compound & space group & case & method & remark & result \\
\hline
Y8Si3Te3Se & R-3m & neutral H interstitial, 30-atom cell, from the pure elements & DFT-r2SCAN & - & defect formation enthalpy ΔH$_{f}$ -0.6 eV \\
AgRuZrSc(110) surface & #99 & 9.0-Å-thick slab & r2SCAN+D3(BJ) & - & surface energy per unit area 1.8 J/m^2 \\
trinickel phosphide(001) surface & #63 & 9.9-Å-thick slab & DFT-HSE06 & doubtful: it includes the strain energy of another functional's geometry & surface energy per unit area 2.0 J/m^2 \\
Ti16Ta4Al8C11Cl & R3m & - & DFT-r2SCAN & - & lattice parameter a 6.178 Å; lattice parameter c 48.66 Å \\
Sr$_{8}$Sb$_{5}$Te & #82 & Ca atom occupying a Sr lattice site (site 1 of 2), 1/16 substitution & DFT-HSE06 & doubtful: it includes the strain energy of another functional's geometry & ΔE$_{sub}$ 0.2 eV \\
LaSbP$_{2}$(010) surface & #8 & 15.9-Å-thick slab & SevenNet-0 (machine-learned potential) & doubtful: the cells may differ in a second way, such as a distortion that only some of them made, so their differences needn't come from the stated change & surface energy per unit area 0.7 J/m^2 \\
TiZrHf$_{2}$N$_{4}$(11$\bar{2}$0) surface & #156 & 4.6-Å-thick slab & DFT-r2SCAN & - & surface energy per unit area 2.6 J/m^2 \\
Zr6Bi2As & P31m & Hf substituting for Zr (11-fold site), 1 in 18 & TM & doubtful: it includes the strain energy of another functional's geometry & ΔE$_{sub}$ 0.5 eV \\
Al$_{2}$SSe$_{2}$ & #109 & As atom occupying a S lattice site, 1/6 substitution & DFT-HSE06 & - & ΔE$_{sub}$ 2.3 eV \\
Ta$_{4}$Hf$_{2}$C$_{5}$ & #12 & Si atom occupying a C lattice site (next to 6 Hf), 1/15 substitution & BEEF-vdW & doubtful: it includes the strain energy of another functional's geometry & ΔE$_{sub}$ 1.6 eV \\
Pd$_{6}$CoMn & #123 & neutral O interstitial, supercell size: 32 atoms & r2SCAN+rVV10 & - & D(E) averaged from about 0.4 eV below to about 0.4 eV above E$_{F}$ 0.773 states/eV per atom; spin polarisation near the Fermi level -30.65 %; maximum atom-resolved spin moment 4.192 μ_B \\
CdZnPtPd$_{3}$ & #139 & - & MS-B86bl & doubtful: it includes the strain energy of another functional's geometry & E$_{f}$ -0.3 eV atom⁻¹ \\